Calculated properties

P/InAs(110) (single adatom, bare surface) was studied in r2SCAN+rVV10 (remark: the adatom is metastable, as it's lower once it enters or rearranges the surface), where its nearest-neighbor As distance at the lowest-energy site equals 2.30 Å, its Δz from the clean surface's topmost atom, at the most stable binding site equals 0.88 Å, its Bader charge in the most favourable adsorption site equals -0.46 e and its size of the adatom's Hirshfeld spin moment at its lowest-energy binding site equals 0.52 μB.